rev-vdW-DF2//r2SCAN+rVV10 run on clean Cu(111), reaction C6H9* + H2 → BuCCH + H* at a full inhibitor layer of 1-hexyne (bound by BuCCH → C6H9* + ½ H2; 6.1 per nm²), 1.48 nm² supercell (remark: r2SCAN+rVV10 missed its lab check on layers' densities and losses; a higher saddle may lie on the way; a lower path may exist) finished: transition-state energy (relative to the separated reactants) = 1.33 eV, largest barrier from a minimum on the path itself = 1.08 eV
r2SCAN+rVV10 run on bare W(110), reaction Si(OH)(OtBu)3 → Si(OtBu)3* + OH* (Si(OH)(OtBu)3 = tris(tert-butoxy)(hydroxy)silane) at a full inhibitor layer of aniline (bound by aniline → C6H6N* + ½ H2; 2.7 per nm²), 1.48 nm² cell (remark: not checked against measurements; from a constrained structure, not a true saddle) finished: transition-state energy (relative to the separated reactants) = 0.63 eV, activation barrier (from the adsorbed state) = 1.76 eV, shift of the transition-state energy by the inhibitor (inhibited less uninhibited surface, each at its best site) = 2.60 eV
rev-vdW-DF2//r2SCAN+rVV10 run on bare Ru(0001), reaction NiCp2 → C10H9Ni* + H* (by C-H scission; NiCp2 = bis(cyclopentadienyl)nickel) at a full inhibitor layer of aniline (bound by aniline → C6H6N* + ½ H2; 1.9 per nm²), 1.57 nm² cell (remark: not checked against measurements; the top may be a constrained point on the way into the layer) finished: transition-state energy (relative to the separated reactants) = -0.53 eV, shift of the transition-state energy by the inhibitor (inhibited less uninhibited surface, each at its best site) = 3.11 eV
optB88-vdW//r2SCAN+rVV10 run on pristine (100) surface of TiN, reaction MoCl5 → MoCl4* + Cl* at a full inhibitor layer of acetone (bound by acetone → C3H5O* + ½ H2; 3.4 per nm²), 1.78 nm² supercell (remark: not checked against measurements; from a constrained structure, not a true saddle) finished: transition-state energy (relative to the separated reactants) = -2.79 eV, shift of the transition-state energy by the inhibitor (inhibited less uninhibited surface, each at its best site) = 2.27 eV
ωB97M-V//r2SCAN+rVV10 run on amorphous HfO2 with 6.7 OH per nm², reaction [C3H4F3S]* + Hf(NMe2)4 → NMe2* + [C3H4F3S]Hf(NMe2)3 (Hf(NMe2)4 = tetrakis(dimethylamido)hafnium) at a full inhibitor layer of CF3C2H4SH (bound by CF3C2H4SH + OH* → C3H4SF3* + H2O; 3.3 per nm²), 1.19 nm² cell (remark: not checked against measurements; from a constrained structure, not a true saddle; one patch of a glass that a learned potential made) finished: transition-state energy (relative to the separated reactants) = 0.45 eV, activation barrier (from the adsorbed state) = 1.34 eV
ωB97M-V//r2SCAN+rVV10 run on a-SiO2 with a surface OH coverage of 4.1 per nm², reaction [C2F3O2]* + HfCp(NMe2)3 → NMe2* + [C2F3O2]Hf(C5H5)(NMe2)2 (HfCp(NMe2)3 = (cyclopentadienyl)tris(dimethylamido)hafnium) at a full inhibitor layer of CF3COOH (bound by CF3COOH + OH* → C2O2F3* + H2O; 3.4 per nm²), less one molecule per cell,, 1.45 nm² supercell (remark: not checked against measurements; one patch of a glass that a learned potential made; the slab has a lower form) finished: transition-state energy (relative to the separated reactants) = 0.52 eV, activation barrier (from the adsorbed state) = 1.42 eV, reaction energy (from the separated reactants to the adsorbed products) = -1.58 eV, reaction energy (from the separated reactants to the separated products) = -0.83 eV